Calculated properties

HfO2 (space group Pca21), Ta on Hf's site, charge 0, spin 1/2, about C1 symmetry, nucleus: Hf with 7 O at 2.04 to 2.26 Å, 3.38 Å from the atom with the most spin | HSE (remark: hardly checked against measurements for such a metal; the electron may be partly the host's own; the isotropic part lacks core polarization) | hafnium-177 hyperfine interaction tensor eigenvalue closest to zero: 11.8 MHz | intermediate-magnitude principal value of the ¹⁷⁷Hf hyperfine tensor: 12.8 MHz | principal component of A(¹⁷⁷Hf) with the largest absolute value: 13.2 MHz
reaction Ir(CH2CHCHCH2)(Cp)* → Ir(CH2CHCHCH2)* + (Cp)* on Ir(100) | harmonic transition-state theory on rev-vdW-DF2 (remark: this method missed its lab check on barriers; no saddle was found on the path) | log10 of the forward rate coefficient in s⁻¹ at 200 °C: 10.4 | log10 of the forward rate coefficient in s⁻¹ at 300 °C: 10.9 | log10 of the forward rate coefficient in s⁻¹ at 400 °C: 11.3 | log10 of the backward rate constant in site⁻¹ s⁻¹ at 300 °C and unit coverages: -26.7 | base-10 logarithm of the reactive sticking coefficient at 300 °C: 0.0
4H-SiC (space group P6_3mc), pair made of a vanadium-on-Si substitution and a P-on-Si substitution, 4H polytype, charge +1, spin 1/2, on the quasi-cubic site of Si and the quasi-cubic site of Si, about C1 symmetry, nucleus: V with 4 C at 1.95 to 2.00 Å, part of the defect and with the most spin | r2SCAN on HSE06 geometries (remark: transition-metal guests' couplings missed their lab check; the orbital term is left out, and may be large) | isotropic ⁵¹V hyperfine coupling constant: -11.4 MHz | ⁵¹V anisotropic hyperfine coupling constant b (A∥ = A_iso + 2b): -75.2 MHz
bare amorphous Al2O3, ligand transfer O* + NbCl5 → O-NbCl4* + Cl*, which hands Cl to a top Al atom (originally bonded to 3 O), 1.11 nm² cell | r2SCAN+rVV10 (remark: one patch of a glass that a learned potential made) | zero-point energy correction to the transition-state energy, relative to the separated reactants: 0.02 eV | zero-point correction to ΔEr, infinitely separated reactants to product: 0.01 eV
a-Ga-Zn-O (cation ratio Ga:Zn = 2:1), Zn atom (bonded to 4 O at 1.88 to 2.37 Å), defect-free quenched configuration #5 | r2SCAN with semicore states (remark: such values missed their lab check; a learned potential made the glass) | ⁶⁷Zn quadrupolar coupling constant C_Q: 39.7 MHz
gaseous SnH3(SiH3), name: trihydrido(silyl)tin | G0W0@ωB97X-D3(BJ)//ωB97X-D3(BJ) | IE of occupied level 1, numbered from the top with degenerate levels merged: 10.3 eV
reaction Si2Cl6* → 2 SiCl3* on Ni/Si-terminated NiSi(111) precovered with 5.2 Cl per nm², periodic surface cell of 1.16 square nanometres | harmonic transition-state theory on rev-vdW-DF2 (remark: this method missed its lab check on clean surfaces' barriers; the search may have missed a lower arrangement of the layer; only an estimate, as no saddle converged; may be too fast, as any rise to the separated fragments isn't counted) | log10 of the forward rate coefficient in s⁻¹ at 200 °C: -16.2 | log10 of the forward rate coefficient in s⁻¹ at 300 °C: -11.4 | log10 of the forward rate coefficient in s⁻¹ at 400 °C: -8.0 | log10 of the reactive sticking coefficient at 300 °C, neglecting site blocking by the layer: -24.6
gaseous SnOF2, name: difluorooxotin | binary-encounter-Bethe (BEB) theory on G0W0 levels//ωB97X-D3(BJ) (remark: not checked against measurements) | Maxwellian-averaged ionization rate coefficient at an electron temperature of 2 eV: 7.8e-17 m³/s | Maxwellian-averaged ionization rate coefficient at an electron temperature of 3 eV: 8.2e-16 m³/s | Maxwellian-averaged ionization rate coefficient at an electron temperature of 5 eV: 6.6e-15 m³/s | Maxwellian-averaged ionization rate coefficient at an electron temperature of 10 eV: 4e-14 m³/s
hexagonal BN, pair made of antisite N on the B sublattice and an Al-on-B substitution (NB–AlB), at the measured lattice, charge +1, spin 1/2, about C1 symmetry, nucleus: N with 1 N at 1.38 Å and 2 B at 1.46 to 1.48 Å, 1.38 Å from the atom with the most spin | r2SCAN on HSE06 geometries (remark: in a test radical the isotropic part was over 25% off the all-electron value) | ¹⁴N isotropic hyperfine coupling constant: 4.65 MHz | dipolar hyperfine coupling T of ¹⁴N (A∥ = A_iso + 2T): 6.06 MHz
amorphous In-Ga-Zn-O (In:Ga:Zn = 5:1:6), In atom (bonded to 5 O; to 6 O without the defect; 3.44 Å from the defect) at an O vacancy with one H 2.0 Å away (charge -1; as H on metal; the missing O was bonded to 1 In, 1 Ga and 1 Zn; the metals nearest to the vacant site are Zn at 1.6 Å, Ga at 1.7 Å, In at 2.3 Å, Zn at 3.4 Å and In at 3.4 Å) | r²SCAN (remark: not checked against measurements; a learned potential made the glass; it may ionize in a larger cell; metals trap two of the electrons, and in HSE06 such forms are almost never as stable as charge +1; without the cell's charged background, about 0.2 eV higher per unit of positive charge; with the core hole its sign may differ) | initial-state In 1s binding energy relative to the average for indium in the defect-free film: -0.20 eV | In 1s binding energy shift in the initial-state approximation, relative to the same atom without the defect: -0.21 eV
glassy InGaZnO4, Ga atom (neighbours O at 1.86, 1.87, 1.91 and 2.19 Å; H at 1.66 Å; nearest metal Zn at 3.03 Å; 1.66 Å from the defect) at an O vacancy holding one H (charge -1; as H on metal; the missing O was bonded to 2 In and 1 Zn; nearest metals In at 1.8 Å, In at 1.9 Å, Zn at 2.2 Å, Ga at 2.8 Å and Ga at 3.0 Å) | LAK on r2SCAN geometries (remark: such values missed their lab check; a learned potential made the glass; the structure isn't a minimum in HSE06; it may ionize in a larger cell; metals trap two of the electrons, and in HSE06 such forms are almost never as stable as charge +1; the sign means little, as η is near 1) | ⁷¹Ga quadrupolar coupling constant C_Q: 10.2 MHz | electric field gradient asymmetry parameter: 0.93
single Hf adatom at a square-microfacet (A-type) step on the Al(111) surface | RPBE (remark: the same calculation in r2SCAN+rVV10 missed its lab check on metal adatoms; the adatom is metastable, as it's lower once it enters or rearranges the surface) | adsorption energy at the base of the step, with respect to an isolated atom (negative means binding): -4.816 eV
SiO2(101) (α-cristobalite, 4.9 single silanols/nm²), band of the rock of CH3 bonded to Mo (the higher in wavenumber of 2 such; one mode per cell) at the reacting site after the step O-MoCl4* + AlMe3 → O-MoMeCl3* + AlMe2Cl (earlier: MoCl5 binds at O-H and loses Cl as HCl), slab model with a cell area of 1.6 nm² | r2SCAN+rVV10 (remark: not checked against measurements; the product may have lower forms) | per-cell infrared absorption intensity for light polarized normal to the surface: 0.1 km/mol
zinc-blende ZnS (space group F-43m), pair made of a H interstitial defect and an Al-on-Zn substitution (H_i–Al_Zn), charge state 0, C_3v symmetry | RPBE at r2SCAN's lattice | bond length r(Al–H) at the defect centre (64-site cell, one-point Brillouin-zone sampling): 1.646 Å
wurtzite AlN, W-on-Al substitution (WAl), total spin moment of 1 μB in the +2 charge state and 2 μB in the +1 charge state | DD-r2SCAN (remark: such values missed their lab check) | emission FWHM at 0 K for electron capture in charge state +2: 0.55 eV | spectral width of the emission at T = 0 K (h⁺ capture, initial q = +1): 0.53 eV
SiH3SiH2 adsorbed at Co/Si-terminated CoSi(100) with 3.2 nm⁻² of pre-adsorbed Me-amd, 1.56 nm² cell, Me-amd: N,N'-dimethylacetamidinate | rev-vdW-DF2 (remark: the layer has a lower arrangement that the search missed) | net Bader charge of the adsorbate: -0.06 e | adsorption-induced work function shift Δφ: 0.31 eV | harmonic ν_max of the adsorbate: 2137 cm⁻¹